Computed values

Within r2SCAN, BaHf(AsO4)2 (space group C2/m) is found to have a density of 5.17 g/cm³, an energy above the convex hull of competing phases of -20 meV per atom and an E_coh per atom of 5.49 eV atom⁻¹.

Al₃NbV₂O₁₂ (space group C2/m) was studied in r2SCAN, where its enthalpy of formation equals -2.92 eV atom⁻¹.